Computed values

transition-state theory on r²SCAN+rVV10 run on (100) silicon with a 2×1 dimer reconstruction and every dimer atom singly H-terminated, etch step H2O2(g) → H2O (near the surface, with no covalent bond to it) + O (on a further Si and its neighbour Si), with the surface's Si-Si parted (the first reaction of H2O2 near the Si-Si dimer bond of (*Si)2(*SiH)SiH; biaxially strained by +2%), 1.23 nm² cell (remark: this method missed its lab check on barriers; another bond may react more easily) finished: log10 of the rate of crossing the barrier in s⁻¹ (from the gas at 1 Torr, per free site, 25 °C) = -5.4, log10 of the rate of crossing the barrier in s⁻¹ (from the gas at 1 Torr, per free site, 250 °C) = -2.1, log10 of the rate of crossing the barrier in s⁻¹ (from the gas at 1 Torr, per free site, 600 °C) = -0.1, log10 of the rate constant of crossing the barrier in s⁻¹ (from the adsorbed state, 25 °C) = -0.4, log10 of the rate constant of crossing the barrier in s⁻¹ (from the adsorbed state, 250 °C) = 4.7, log10 of the rate constant of crossing the barrier in s⁻¹ (from the adsorbed state, 600 °C) = 7.5
transition-state theory on HSE06-D3(BJ)//r²SCAN+rVV10 with a CCSD(T) cluster correction run on a-SiO2 with 4.1 Si-CH3 groups/nm², etch step (*O)2Si(CH3)2 + HF(g) → (*O)2SiF(CH3) + CH4(g) (HF replacing CH3), at the Si that starts bonded to O at 1.64, O at 1.65, C at 1.84 and C at 1.85 Å, whose 1.84 Å bond breaks, 1.45 nm² cell (remark: r2SCAN+rVV10 missed its lab check on barriers; may include the release of crowding strain; one patch of a glass that a learned potential made; one site of one small amorphous model) finished: log10 of the rate of crossing the barrier in s⁻¹ (from the gas at 1 Torr, per free site, 25 °C) = -26.6, log10 of the rate of crossing the barrier in s⁻¹ (from the gas at 1 Torr, per free site, 250 °C) = -14.2, log10 of the rate of crossing the barrier in s⁻¹ (from the gas at 1 Torr, per free site, 600 °C) = -7.5, log10 of the rate constant of crossing the barrier in s⁻¹ (from the adsorbed state, 25 °C) = -22.4, log10 of the rate constant of crossing the barrier in s⁻¹ (from the adsorbed state, 250 °C) = -7.9, log10 of the rate constant of crossing the barrier in s⁻¹ (from the adsorbed state, 600 °C) = -0.1